Computed values

trigonal Lu2Ge2O5 [P-3m1] / vdW-DF-cx (remark: doubtful: it includes the strain energy of another functional's geometry) / formation energy: -2.33 eV/atom
HfPt2CoSi4 [Pm] / DFT (PBE) / formation energy: -0.49 eV/atom
trigonal HfWCrC3 [P3m1] / PET-OMat-S (machine-learned potential) / elastic constant C44: 195.2 GPa / Poisson's ratio (Hill average): 0.245 / longitudinal speed of sound in a polycrystal: 6.352 km/s / transverse speed of sound in a polycrystal: 3.690 km/s / elastic Debye temperature: 556.6 K
rhombohedral LaNaO2 [R-3m], at 10 GPa / DFT (PBEsol) / lowest optical phonon at the zone centre (negative if imaginary): -114.8 cm⁻¹ / mean electronic relative permittivity: 3.740 / long-wavelength refractive index (mean over directions): 1.934 / birefringence (extraordinary less ordinary index): -0.258
hexagonal Ta6AsP5 [P-62m], uniaxially strained by +3% along [0001], zero transverse strain / PET-OMat-S (machine-learned potential) / energy relative to the unstrained cell: 16.58 meV/atom / uniaxial stress, positive in tension: 10.79 GPa
fluorite-type CoSi2 [Fm-3m] / DFT (LDA) (remark: without LO-TO splitting) / highest zone-center phonon frequency: 348 cm-1
orthorhombic Ti3NbSi2Ge2 [Pmmm] / DFT (PBEsol) / formation energy: -0.51 eV/atom
Heusler TiFe2Sn [Fm-3m], strained +3.38% in shear between [001] and [110] / DFT (PBE) / mean distance to the nearest neighbour: 2.566 Å / shortest distance from Fe to its first shell of neighbours: 2.561 Å / longest distance from Fe to its first shell of neighbours: 2.665 Å
tetragonal ordered Ca0.5Sr0.5TiO3 [P4/mmm], at 3 GPa / DFT (PBE) / volume: 11.8 Å³/atom
rhombohedral Ti4Co7Ge3Si3 [R3m] / LAK / calculated band gap: 0.00 eV
ordered BiBr1.5I1.5, isolated sheet, uniaxial strain εyy = +1.2%, y in-plane and ⊥ shortest lattice vector / HSE06@PBE (remark: doubtful) / ionization energy: 7.31 eV
trigonal ordered In0.5Ga0.125Al0.375N [P3m1] / HSE06@PBE / calculated band gap: 1.56 eV
orthorhombic WTiO4 [Pmn21] / vdW-DF-cx / volume: 10.8 Å³/atom
Ni2PClBr2, sheet / RPBE / net magnetic moment: 0.19 μB/atom
monoclinic TiMnPb2Si2 [C2/m] / optB88-vdW / net magnetic moment: 0.54 μB/atom
tetragonal TaSnC2 [P-4m2] / MACE-MPA-0 (machine-learned potential) / formation energy: 0.42 eV/atom